Simulation summary

tetragonal LaPdSi (I4$_{1}$md), (100) slab, 8.5 Å thick layer
functional: r2SCAN
γ$_{surf}$: 1.32 J/m^2

orthorhombic Rb$_{2}$Pd$_{3}$S$_{4}$ (Fddd), (010) slab, 5.4 Å thick layer
functional: HSE03
remark: doubtful: it includes the strain energy of another functional's geometry
γ$_{surf}$: 0.73 J/m^2

VSn2 (P6222), (0001) surface, 7.3 Å film
functional: HSE12
remark: doubtful: it includes the strain energy of another functional's geometry
γ$_{surf}$: 0.36 J/m^2

hexagonal BaCrS$_{3}$ (P6$_{3}$/mmc), (10$\bar{1}$0) slab, 5.7 Å thick layer
functional: PBEsol+SOC
γ$_{surf}$: 0.33 J/m^2

tetragonal BaYIn$_{2}$ (P4/mmm), (110) slab, 11.0 Å thick layer
functional: r2SCAN+SOC
γ$_{surf}$: 0.63 J/m^2

tetragonal Y$_{2}$RhSi$_{2}$ (P4/mbm), (100) slab, 9.7 Å thick layer
functional: N12
remark: doubtful: it includes the strain energy of another functional's geometry
γ$_{surf}$: 1.99 J/m^2

tetragonal MgSc$_{2}$Au$_{2}$ (P4/mbm), (100) slab, 15.3 Å thick layer
functional: BLYP
remark: doubtful: it includes the strain energy of another functional's geometry
γ$_{surf}$: 1.28 J/m^2

monoclinic Y$_{2}$LuScO$_{6}$ (P2$_{1}$/c), (001) slab, 8.6 Å thick layer
functional: r2SCAN+D3(BJ)-ATM
γ$_{surf}$: 1.56 J/m^2

orthorhombic CoPt$_{2}$Cu$_{4}$ (Immm), (100) slab, 4.0 Å thick layer
functional: r2SCAN
γ$_{surf}$: 1.98 J/m^2

tetragonal Cd$_{3}$Zn$_{2}$S$_{3}$Te$_{2}$ (I$\bar{4}$m2), (100) slab, 4.2 Å thick layer
functional: PET-OMat-S+D3(BJ) (machine-learned potential)
γ$_{surf}$: 0.40 J/m^2

Ta2MoN3 (P-62m), (10-11) surface, 9.7 Å film
functional: LDA
remark: doubtful: it includes the strain energy of another functional's geometry
γ$_{surf}$: 2.37 J/m^2

orthorhombic SrPtH$_{4}$ (Immm), (001) slab, 3.5 Å thick layer
functional: HSE06
γ$_{surf}$: 0.27 J/m^2

orthorhombic TiRuSi (Pnma), (010) slab, 3.9 Å thick layer
functional: PET-OMat-S (machine-learned potential)
γ$_{surf}$: 2.02 J/m^2

hexagonal CoNiCu$_{2}$ (P$\bar{6}$m2), (11$\bar{2}$0) slab, 7.4 Å thick layer
functional: LDA
remark: doubtful: it includes the strain energy of another functional's geometry
γ$_{surf}$: 2.93 J/m^2

BaPdGeSi2 (100) (#107), 8.8 Å thick film
functional: HSE06
remark: doubtful: it includes the strain energy of another functional's geometry
γ$_{surf}$: 0.78 J/m^2

orthorhombic Ca$_{2}$PtO$_{4}$ (Pbam), (100) slab, 14.3 Å thick layer
functional: HISS+SOC
remark: doubtful: it includes the strain energy of another functional's geometry
γ$_{surf}$: 2.09 J/m^2

hexagonal Ba$_{2}$Pt$_{3}$Zn$_{6}$ (P$\bar{6}$2m), (10$\bar{1}$0) slab, 13.5 Å thick layer
functional: PBEsol
γ$_{surf}$: 0.78 J/m^2

orthorhombic Ba$_{3}$Rh (Cmcm), (100) slab, 10.6 Å thick layer
functional: PBEsol
γ$_{surf}$: 0.55 J/m^2

tetragonal Fe$_{5}$CoNi$_{4}$ (P4/m), (110) slab, 7.9 Å thick layer
functional: PBEsol
γ$_{surf}$: 2.95 J/m^2

monoclinic Pd$_{8}$SbP$_{2}$ (C2/m), (100) slab, 3.5 Å thick layer
functional: r2SCAN+SOC
remark: doubtful: it includes the strain energy of another functional's geometry
γ$_{surf}$: 1.37 J/m^2

In2AuCoSb2 (R-3m), (11-20) surface, 8.9 Å film
functional: r2SCAN
γ$_{surf}$: 0.72 J/m^2

monoclinic Sr$_{2}$Ga$_{2}$Ge (C2/m), (010) slab, 8.4 Å thick layer
functional: PBEsol
γ$_{surf}$: 0.79 J/m^2

Zr4RhGa (I422), (100) surface, 16.6 Å film
functional: HSE12
remark: doubtful: it includes the strain energy of another functional's geometry
γ$_{surf}$: 1.92 J/m^2

tetragonal ScIn$_{2}$AlN$_{4}$ (I$\bar{4}$), (100) slab, 7.2 Å thick layer
functional: PBEsol
γ$_{surf}$: 2.91 J/m^2